First-principles data

formula & space group & system & method & remark & isotropic HFCC of magnesium-25 [MHz] & ²⁵Mg axial hyperfine parameter b (A∥ = a + 2b) [MHz] \\
\hline
sapphire (Al2O3) & - & Mg-C pair (Mg_Al–C_O), charge 0, spin 1/2, about C1 symmetry, nucleus: Mg with 5 O at 1.94 to 2.17 Å, part of the defect, 2.44 Å from the atom with the most spin & r2SCAN on HSE06 geometries & the isotropic part lacks core polarization & -1.76 & -0.99 \\
4H-SiC & P63mc & Mg on Si's site next to Mg on Si's site, 4H polytype, charge +1, spin 5/2, on the hexagonal site of Si and the quasi-cubic site of Si, about Cs symmetry, nucleus: Mg with 4 C at 2.08 to 2.13 Å, part of the defect, 2.08 Å from the atom with the most spin, mean of 2 alike & HSE & the isotropic part lacks core polarization & 5.07 & 0.46 \\
HfZrO4 & Pc & Y-Mg pair (Y_Hf–Mg_Hf), polar orthorhombic phase, Hf and Zr in alternate (001) planes, charge 0, spin 1/2, about C1 symmetry, nucleus: Mg with 6 O at 1.98 to 2.32 Å, part of the defect, 3.04 Å from the atom with the most spin & r2SCAN on HSE06 geometries & a lower, rearranged state exists; the isotropic part lacks core polarization & 0.35 & -0.11 \\
monoclinic ZrO2 & - & Mg-F pair (Mg_Zr–F_O), charge 0, spin 1/2, on the O site with 3 Zr at a mean 2.09 Å, about C1 symmetry, nucleus: Mg with 1 F at 2.06 Å and 6 O at 2.14 to 2.45 Å, part of the defect, 2.18 Å from the atom with the most spin & PBEsol on HSE06 geometries & this charge is never the stable one; the isotropic part lacks core polarization & 2.07 & -0.19 \\
periclase (MgO) & - & Pt atom occupying a Mg lattice site (Pt_Mg), charge +1, spin 1/2, about D4h symmetry, nucleus: Mg with 6 O at 2.07 to 2.18 Å, 4.24 Å from the atom with the most spin, mean of 4 alike & HSE & the isotropic part lacks core polarization & -0.51 & -0.09 \\
HfO2 & Pca21 & La on Hf's site next to Mg on Hf's site, charge 0, spin 1/2, about C1 symmetry, nucleus: Mg with 7 O at 2.00 to 2.46 Å, part of the defect, 2.46 Å from the atom with the most spin & HSE & the electron may be partly the host's own; the isotropic part lacks core polarization & 0.74 & -0.24 \\
diamond (C) & - & O-Mg pair (O_C–Mg_C), charge 0, spin 1, about Cs symmetry, nucleus: Mg with 1 O at 1.73 Å and 10 C at 1.83 to 2.59 Å, part of the defect, 2.43 Å from the atom with the most spin & DD-PBE0 on HSE06 geometries & the ground state is unsure; the isotropic part lacks core polarization & 3.51 & -2.34 \\